Calculated properties

r²SCAN+rVV10 run on C9H13ClN2O2 (P-1) finished: cell volume per atom = 9.3 Å³/atom
r²SCAN+U shifted to the HSE06 gap run on Fe4Nb2O9 (Cc) finished: n∞ = 2.26, electronic dielectric constant = 5.10, n at 589 nm = 2.39, Δn (long-wavelength limit) = 0.098, Δn at 589 nm = 0.128, photon energy at which the direct absorption coefficient reaches 1 μm⁻¹ = 2.58 eV
r2SCAN run on Ir3LaZn2 (P6/mmm) finished: cell volume per atom = 17.4 Å³/atom
r2SCAN run on BaAcPuO6 (P-31c) finished: absolute value of the spin moment μS at the Pu site (SOC included) = 1.07 μB, total spin moment (SOC included) = 0.95 μB per formula unit
r²SCAN+rVV10 run on ClI5PaRb2 (I4mm) finished: mean Bader charge on rubidium atoms = 0.88 e, mean Bader charge on protactinium atoms = 2.16 e, mean Bader charge on iodine atoms = -0.64 e, mean Bader charge on chlorine atoms = -0.70 e
r2SCAN run on Y6Ni13Al4 (Im-3m) finished: average Bader volume of Y = 14.5 Å3, average Bader volume of Ni = 17.6 Å3, average Bader volume of Al = 10.0 Å3
r²SCAN+rVV10 run on C6H6AgNO4 (P21/c) finished: linear pressure coefficient of Eg = -37.1 meV/GPa, calculated bandgap volume deformation potential αV = 0.80 eV, calculated dE_g^dir/d ln V = 0.79 eV, bulk modulus B = 21.6 GPa
r²SCAN+rVV10 run on C6H7CdI2NO (P-1) finished: ratio of bulk to shear moduli (K/G) = 2.19, speed of longitudinal sound waves = 2.44 km/s, shear sound velocity = 1.30 km/s, vm = 1.45 km/s, T_Debye = 176 K, κ_min = 0.47 W/(m K)
r2SCAN run on B2Ba3Ni7 (R-3m) finished: color coordinate L* = 77, CIELAB a* = 0.00, b* value = 1, C*ab = 1
r²SCAN+rVV10 run on La2TeZn (Cmcm) finished: ΔHf = -1.01 eV/atom
r2SCAN run on CuF6V (P-1) finished: net spin moment = 0.00 Bohr magnetons per atom
r2SCAN run on GaLa2Ni4Si (P-3m1) finished: elastic stiffness constant C11 = 186 GPa, elastic stiffness constant C12 = 78.6 GPa, elastic stiffness constant C13 = 67.2 GPa, elastic stiffness constant C33 = 135 GPa, elastic stiffness constant C44 = 17.9 GPa, elastic stiffness constant C14 = 2.1 GPa